Calculated properties

Within hybrid DFT (HSE06), rhombohedral Sr6ScGa(BO3)6 in R-3 is found to have a computed minimum vertical gap between the valence and conduction bands of 6.77 eV, a ρ of 4.31 g cm⁻³ and a ΔE vs. competing phases of 2 meV atom⁻¹.
ZnAl2SnP4 in I-42m (temperature: 300, grain: 20, mass of: Al, mass: 69.7) was studied in Boltzmann equation in r2SCAN, with Al's mass set to 69.7, where its κl,avg (300 K, BTE, r2SCAN, mass of one element modified) equals 47.49 W/mK, its maximum directional κL at 300 K from the r2SCAN phonon Boltzmann transport equation with one element's mass modified equals 48.79 W/mK, its κ_lat along the lowest-conductivity axis (T = 300 K, BTE, r²SCAN, mass of one atomic species changed) equals 44.87 W/mK, its κ_lat anisotropy ratio (max/min) at 300 K from the r2SCAN phonon BTE with mass substitution on a single element equals 1.09, its direction-averaged κL at 300 K without isotope scattering (r2SCAN phonon BTE, modified atomic mass for one element) equals 52.90 W/mK and its mean fractional linewidth ⟨Γ/ω⟩ at T = 300 K from the phonon BTE (r2SCAN, one element assigned a different mass) equals 0.52 %.
Within hybrid DFT (HSE06), BaAu2GeSe4 in I222 is found to have a net magnetic moment μ of 0.00 μ_B/atom.
Within DFT (r2SCAN), cubic NiCu3 in Pm-3m is found to have a square root of the Fermi-surface average of v_F² of 6.02 10⁵ m/s, a plasma energy along the a direction of 6.24 eV, a plasma energy along the b direction of 6.24 eV and a c-axis plasma frequency of 6.24 eV.
a (1 1 0)-oriented half-Heusler HoPtSb surface was studied in r2SCAN+rVV10, where its surface energy per unit area equals 1.50 J/m^2.
BaTi4O9 in Pmmn was studied in DFT (r2SCAN), where its CB to CB+1 separation ΔE at the CBM k-point equals 0.09 eV, its smallest energy separation to the next band among states near the valence band maximum equals 0.00 eV, its effective hole mass mh* along the direction of smallest mass equals 3.07 m_e, its maximum eigenvalue of the hole effective-mass tensor equals 27.76 m_e, its magnitude of the exchange splitting of the valence band edge equals 0.00 eV and its splitting between the top two valence bands at the VBM equals 0.00 eV.
a (1 4 1)-oriented orthorhombic W2Mo3Si3 surface in Ibam was studied in DFT (r2SCAN), where its surface energy per unit area equals 2.59 J/m^2.
tetragonal MgHgSn2As4 in I-4 was studied in r2SCAN with spin-orbit coupling, where its signed inversion gap at the r2SCAN level (positive if normal, negative if inverted) equals 0.10 eV.